Computed values

We ran r2SCAN+rVV10 on a Sn atom (in C3H10NOSn; bonded to O, C and N, and to 2 O of the surface) of the adsorbed product of the step O-SnMe(NMe2)2* + H2O → O-SnMe(NMe2)(OH)* + HNMe2 (earlier: SnMe(NMe2)3 binds at O-H and loses NMe2 as HNMe2) on hydroxylated w-ZnO(0001) with a bridging OH coverage of 5.6 nm⁻² (coverage 0.92 per nm²) (remark: the slab has an unscreened polarization field; the product may have lower forms) and found that its d(Sn–O) is 2.12 Å, its d(Sn–C) is 2.14 Å, its d(Sn–N) is 2.19 Å, its distance from Sn to the nearest surface O atom is 1.96 Å, its length of the longest bond from tin to surface oxygen is 2.13 Å and its vertical offset Δz from the highest non-H atom of the pre-adsorption surface is 1.3 Å.